Simulation summary

| Compound | Space group | Case | Method | Result | expt. |
|---|---|---|---|---|---|
| Lu2SiO5 | P21/c | - | r²SCAN | ΔHf -3.60 eV per atom | - |
| SrSnTe2 | C2/m | - | r²SCAN | B0 39 GPa | - |
| Ba2SnSbO6 | P4/mmm | - | r2SCAN+rVV10 | G-modulus 87 GPa; tensile modulus 218 GPa | - |
| alpha-ZrSi | Pnma | - | r²SCAN | volumetric mass density 5.61 g/cm^3; energy relative to the most stable decomposition products -102 meV/atom; cohesive energy per atom 6.16 eV per atom; density of states at the Fermi level 0.22 per eV per atom | density = 5.56 g/cm³ (B27 orthorhombic) |
| K2Ba6Pt3 | P-3m1 | - | r2SCAN+rVV10 | ΔHf -0.54 eV per atom | - |
| CaI2Cl4 | Imma | - | HSEsol | calculated VBM–CBM gap 2.28 eV | - |
| Fe3Al | I4/mmm | double counting: fixed, bands: r2scan, kelvin: 600 | r2SCAN+DMFT at 600 K with a fixed double counting, paramagnetic, with an assumed rate for phonons | ρ_DMFT(600 K) 154 μΩ-cm; paramagnetic DMFT Seebeck coefficient at 600 K -7 μV/K | - |
| Zn3BeSe4 | P-43m | - | r²SCAN | highest principal lattice thermal conductivity (LTC) at 300 K from an r2SCAN phonon BTE calculation 15.97 W/m·K; lattice thermal conductivity enhancement on isotopic purification at 300 K (r2SCAN) 8.0 % | - |
| In3Te4 | R-3m | - | optB86b-vdW | V/N 35.6 Å^3/atom | - |
| (10-10) Rh2Si surface | P-62m | - | r²SCAN | E_vac − EF 4.79 eV | - |
| Ba3Ti3O6(BO3)2 | P-62m | - | r2SCAN+rVV10 | ΔHf -3.27 eV per atom | - |
| Nb2VGe2 | P4/mbm | - | GGA-PBEsol | G-modulus 104 GPa; tensile modulus 263 GPa | - |